Computed values

Compound	Space group	Case	Method	Remark	(-/2-) charge transition level above the VBM [eV]	Shift per unit pressure of the (-1/-2) defect level measured from the valence band edge, ET − EV [meV/GPa]	Pressure coefficient of the energy separation from the (-1/-2) level up to the CBM [meV/GPa]
3C-carborundum	#216	complex formed by silicon-site boron and a missing silicon atom, in its lowest form at each charge	r²SCAN	the spin is unsure; the pair may not be bound; not checked against measurements	1.47	-1	-2